Computed values

Sc2InAl2N5 in R-3m, at 4 GPa / DFT-HSE06 / computed band gap 2.0 eV
scheelite-type zirconium germanate / DFT-HSE06 / computed band gap 5.8 eV
Fe-In compound FeIn₂ in Fmmm, using the FeSn₂ cell parameters / DFT-HSE06 / computed band gap 0.0 eV
scandium gallium nitride (Sc₂GaN₃) in C2/c, using the Sc₂InN₃ cell parameters / DFT-HSE06 / computed band gap 2.1 eV
Nb-Pt compound NbPt₂ in Immm, +3% strain applied along the [010] axis / r2SCAN+SOC / computed band gap 0.0 eV
Hf-Zr-Ni compound Hf₂ZrNi in P4/mmm / DFT-HSE06 / computed band gap 0.0 eV
LiLuSTe in P3m1 / DFT-r2SCAN / computed band gap 2.1 eV
Ta-Ni-Ga compound TaNiGa in F-43m / B1WC / computed band gap 0.7 eV
cesium rubidium silver chloride (CsRbAgCl₇) in I-4m2 / GW (G0W0@HSE06) / computed band gap 2.9 eV
PdAuAgIn2 in P3m1, on the lattice of NiAuAgIn2 / optB88-vdW / computed band gap 0.0 eV
Ag3NbSe4 in P-43m / LAK / computed band gap 1.6 eV
barium copper silver oxide (Ba₂Cu₃AgO₄) in C2/m / DFT-PBEsol / computed band gap 1.4 eV